| Crystal | Space group | Case | Functional | Remark | Result |
|---|---|---|---|---|---|
| trigonal NV₂ | P3̄1m, trigonal | O at a vacancy trap on the V sublattice | RPBE on rescaled r²SCAN geometries | not checked against measurements | log₁₀ cv for 50% O trapping at 100 °C (cv in vacancies per host atom) -14.8; log₁₀ cv for 50% O trapping at 400 °C (cv in vacancies per host atom) -8.4; log₁₀ cv for 50% O trapping at 800 °C (cv in vacancies per host atom) -5.4 |
| clean Mo(110) surface | - | band of the skeletal bend at C bonded to three C and Ru (the 3rd highest in wavenumber of 3 such; 2 modes per cell) at the reacting site after the step Ru(dmbd)(CO)3 → Ru(dmbd)(CO)2* + CO* (dmbd = 2,3-dimethylbutadiene), 1.1 nm² supercell | rev-vdW-DF2 | such values missed their lab check in r2SCAN+rVV10; the product may have lower forms | harmonic freq. (intensity-weighted avg.) 424 cm⁻¹ |
| polar orthorhombic (Pca21) Hf0.5Zr0.5O2 | - | clamped to the polar phase's (011) plane at -1% biaxial strain, in its own lowest orientation, one quasi-random Hf16Zr16O64 cell | HSE06 on r²SCAN+rVV10 geometries | not checked against measurements | energy of the highest filled state with respect to the polar Pca2_1 film's, with the anions as the alignment reference 0.00 eV; conduction band edge relative to that of the polar Pca21 film, with levels aligned at the anions 0.00 eV |
| single adsorbed cobalt atom on (111)-oriented aluminum strained 3% in biaxial tension | - | - | r²SCAN+rVV10 | the adatom is metastable, as it's lower once it enters or rearranges the surface; it's partly embedded in the top layer | minimum adatom–Al distance in the ground-state adsorption geometry 2.22 angstrom; vertical adatom height in the most favourable adsorption site, referenced to the clean surface's outermost atom 0.67 angstrom; Hirshfeld spin moment (absolute value) of the adsorbed atom at its global-minimum adsorption site 0.73 Bohr magnetons |
| Si(100)-(2×1) with one OH and one H coadsorbed on each dimer in a non-alternating arrangement along the row | - | surface Si atom (bonded to H and 2 Si, and to O of the adsorbate; 1.4 Å below the adsorbate-free surface's top heavy atom) beside reacted SOCl2 (split into Cl2S (with no bond to the surface) and O (on Si)), 0.85 nm⁻² coverage | HSE06 ΔSCF on r²SCAN+rVV10 geometries | its lab check passed, but had no case like this; the surface is metastable, as it has a lower form; other products may be lower | EB(Si 2p3/2) (adsorbate-free surface E_vac = 0, calibrated to one experimental line) 104.83 eV; Si 2p3/2 core-level shift with respect to the substrate line 1.15 eV |
| a bilayer of ZrSSe (Se-Zr-S from the bottom) on SnS2 in AbC AbC stacking | - | sites lettered from the bottom, anions in capitals, strained to a common lattice | optB86b-vdW | not checked against measurements; sensitive to the choice of valence shells | distance from the top atomic plane of the lower layer to the bottom atomic plane of the upper layer 2.923 angstrom |
| amorphous GaZnO_x (Ga/Zn = 1/2) | - | O atom (bonded to 1 Ga and 3 Zn; 2.73 Å from the defect) at interstitial H (charge +1; as a hydroxyl; nearest metals Zn at 2.3 Å, Zn at 2.4 Å, Ga at 2.5 Å, Zn at 2.8 Å and Zn at 3.0 Å) | r2SCAN meta-GGA | such values missed their lab check; a learned potential made the glass | ¹⁷O C_Q -3.13 MHz; EFG asymmetry parameter η 0.65 |
| stibnite Sb2S3 | Pnma | Te on S's site, on the 4c site with 3 Sb neighbours at a mean 2.63 Å | DD-RSH-CAM | this charge state isn't settled | d_min(Te–S), q = +2 2.45 angstrom; off-centre displacement of the Te atom at charge +2 0.59 angstrom; d_min(Te–Sb), q = 0 2.83 angstrom; off-centre displacement of the Te atom at charge 0 0.33 angstrom; d_min(Te–Sb), q = -2 2.86 angstrom; off-centre displacement of the Te atom at charge -2 0.32 angstrom |
| non-crystalline In–Ga–Zn oxide with [In]:[Ga]:[Zn] = 2:3:1 | - | O atom (bonded to 2 In and 1 Ga; 2.51 Å from the defect) at interstitial H (charge +1; as a hydroxyl; nearest metals Ga at 2.4 Å, Ga at 2.7 Å, Ga at 2.7 Å, Ga at 3.4 Å and In at 3.5 Å) | r2SCAN meta-GGA | not checked against measurements; a learned potential made the glass; without the cell's charged background, about 0.2 eV higher per unit of positive charge; with the core hole its sign may differ | initial-state O 1s core-level binding energy shift relative to the O average in the defect-free film 0.10 eV; O 1s binding energy shift in the initial-state approximation, relative to the same atom without the defect 0.33 eV |
| CaNiIn4 | Cmcm | (110) top surface, current in that plane and perpendicular to [001], single crystal with fully diffuse surfaces | r²SCAN + a Boltzmann size-effect model | not checked against measurements; its bulk resistivity comes from a calculation that missed its lab check | 295 K resistivity of a square nanowire, 5 nm × 5 nm cross-section 57.5 micro-ohm cm; 295 K resistivity of a square nanowire, 10 nm × 10 nm cross-section 39.4 micro-ohm cm; 295 K resistivity of a square nanowire, 20 nm × 20 nm cross-section 29.9 micro-ohm cm |
| antiparallel two-layer stack whose upper MgCl₂ layer glides over the lower PtSe₂ layer from AbC AcB to AbC BaC stacking order | - | atomic planes listed from the bottom, A/B/C for anions, layers strained to share one in-plane unit cell | r²SCAN+rVV10 | not checked against measurements | Eb for sliding out of AbC BaC stacking 12.93 meV per unit cell; sliding barrier normalized by interface area, out of AbC BaC stacking 1.114 meV Å⁻²; Eb for sliding out of AbC AcB stacking 10.31 meV per unit cell; peak shear stress τ_max, sliding from the AbC BaC stacking 255 MPa |
| CF₂C(O)CC(CF)O adsorbed on Al/Cu-terminated η2-CuAl(001) (axes b < c < a) | - | - | rev-vdW-DF2 | some starts fell apart, so it may be short-lived | nearest surface Al distance from adsorbate O 1.77 angstrom; nearest surface Al distance from adsorbate C 1.95 angstrom; nearest surface Cu distance from adsorbate C 2.12 angstrom; longest oxygen-carbon bond length in the adsorbate 1.36 angstrom; longest C–C bond in the adsorbed species 1.50 angstrom; longest carbon-fluorine bond length in the adsorbate 1.41 angstrom |
| 4H-CSi | - | substitutional Mg on the Si site complexed with substitutional Be on the Si site, most favourable atomic arrangement for each defect charge | r2SCAN meta-GGA | not checked against measurements | V_rel (q = 0) 5.8 Å³; strain derivative of the formation energy in charge state 0 under tensile biaxial strain in the (001) plane -112 meV/%; lowest slope of formation energy vs. tensile strain among defect orientations, uniaxial stress along [100], charge 0 -87 meV/%; maximum ∂E_form/∂ε over orientations, uniaxial tension along [100] with lateral relaxation, charge state 0 13 meV/% |
| Ta2C | P-3m1 | Sb on Ta's site | RPBE on r²SCAN geometries | not checked against measurements | dissolution energy of Sb with elemental bulk Sb and Ta as reference states 4.01 eV |
| aqueous cleavage of the Si-O bond of Si-OH at a corner of the cube Si8O12, whose other corners bear H (a cluster model of SiO2) by HF | - | microsolvated by 3 extra waters, 1 mol/L etchant, associative route | ωB97M-V/SMD//B3LYP-D4 | this method missed its lab check; the change with temperature is unreliable | Gibbs free energy barrier at 80 °C (largest rise from the reactants or any preceding minimum) 72.1 kJ mol⁻¹; base-10 logarithm of the per-bond Eyring rate in s⁻¹ at 80 °C and an etchant concentration of 1 mol L⁻¹ 2.2 |
| Si dangling bond backed by N_2O, with added Cl, in the interface region of Si₂N₂O on a Si(001) substrate | - | 3.4 Å from interface 2 on the amorphous Si₂N₂O side | HISS | one site in one model; the site was built around H, so may be tight; a lower structure may be missing; not checked against measurements | passivation reaction energy referenced to molecular Cl₂ (EF at Si mid-gap, negative = exothermic) -0.09 eV; E(products) − E(reactants) for passivation by HCl yielding 1/2 H₂, with εF at silicon midgap 0.93 eV |
| electron-impact fragmentation of BH₂(NiPr₂) gas into the cation BH(NiPr₂)⁺ and the atomic anion H⁻ | - | - | PBE0-D3(BJ)//ωB97X-D3(BJ) | not checked against measurements | Eth (thermochemical, 0 K) 9.60 eV |
| SiHMe3 adsorbed on hydroxylated wurtzite ZnO(0001), with 5.6 bridging OH per nm² | - | coverage 0.92 per nm², intact | rev-vdW-DF2//r²SCAN+rVV10 | not checked against measurements; the slab has an unscreened polarization field; at best metastable, as a reacted form is lower in r2SCAN+rVV10 | adsorption energy E_ads (negative = exothermic) -0.40 eV |
| bare θ-TaN(0001), ending in Ta | - | C atom (in C2H5; bonded to 2 H and C, and to 3 Ta of the surface) of reacted EtSH (split into C2H5 (on Ta), S (on Ta) and H (on Ta)), 1.12 nm⁻² coverage | r²SCAN ΔSCF on r²SCAN+rVV10 geometries | not checked against measurements; the surface is metastable, as it has a lower form; other products may be lower | core-level C 1s binding-energy shift (relative to C bonded to 2 H, C and S in gaseous EtSH, after adding the adsorbate-free surface's work function) -1.71 eV; initial-state part of the C 1s shift (relative to C bonded to 2 H, C and S in gaseous EtSH, after adding the adsorbate-free surface's work function) 1.59 eV; final-state (screening) part of the C 1s shift (relative to C bonded to 2 H, C and S in gaseous EtSH, after adding the adsorbate-free surface's work function) -3.30 eV |
| H-covered 3C-SiC(001)-2×1 | - | reaction Cl(g) + H* → HCl(g) (abstraction by a radical) at a surface Si atom, 1.52 nm² cell | r²SCAN+rVV10 | the path is probably at a poor site | ΔZPE of reaction (separated reactants → separated products) -0.05 eV |
| second transition state in the aqueous cleavage of the Si-C bond of SiF3-CH2OH (a cluster model of a low-k film, as made or after a plasma) by OH⁻ | - | 3 further explicit waters, etchant at 1 mol/L, associative path; at this point: Si-O forms, Si-C breaks and H transfer | ωB97M-V/SMD//B3LYP-D4 | - | bond order (Wiberg) of the Si–C linkage to the departing fragment 0.32; intrinsic atomic orbital partial charge on the central silicon atom 1.93 e; q_IAO(leaving C) -0.46 e; Si-O WBO (bond being formed) 0.43 |
| In-doped antipolar orthorhombic Pbca HfO₂ with 6.25% In on the cation sites and 1.56% charge-compensating O vacancies on the O sites | - | on a (111) polar-phase template at -2% epitaxial strain, in its own energetically favored orientation, one Hf₃₀In₂O₆₃ quasirandom configuration | HSE06 on r²SCAN+rVV10 geometries | not checked against measurements | energy relative to the polar orthorhombic Pca2_1 film -5.8 meV per formula unit |
| cubic C | Fd3̄m, cubic | Sn on a lattice site complexed with O on a lattice site, charge -1, spin 1/2, about C1 symmetry, nucleus: C with 3 C at 1.48 to 1.50 Å and 1 Sn at 2.52 Å, with the most spin | DD-PBE0 on HSE06 geometries | - | isotropic ¹³C hyperfine coupling constant 138 MHz; ¹³C anisotropic hyperfine parameter b (A∥ = a + 2b) 71.6 MHz; spin density integrated over the atom's Voronoi cell 0.598 electrons |
| gas-phase reaction Zr(OH)(OMe)3 → Zr(OH)(OMe)2 + OMe | - | - | a collision-limit estimate on CCSD(T)//PBE0-D3(BJ) | not checked against measurements | log10 of an upper bound on the high-pressure rate constant in s⁻¹ at 200 °C -33.8; log10 of an upper bound on the high-pressure rate constant in s⁻¹ at 300 °C -24.6; log10 of an upper bound on the high-pressure rate constant in s⁻¹ at 400 °C -18.1 |